DFT results

## dissociation of adsorbed MoO2F2 into adsorbed MoO2F and F on NH-precovered Mo(110) (10.7 NH per nm²), periodic surface cell of 1.12 square nanometres
r²SCAN+rVV10//rev-vdW-DF2 results
remark: the same calculation in rev-vdW-DF2 missed its lab check on clean surfaces' barriers; the barrier may be too high, as the path starts above the reactants' lowest state; the layer rearranges into a higher form than its reference, and a lower one may exist
ETS relative to the gas-phase reactant: -2.22 eV
ETS(covered) − ETS(clean), both relative to the gas phase: 1.89 eV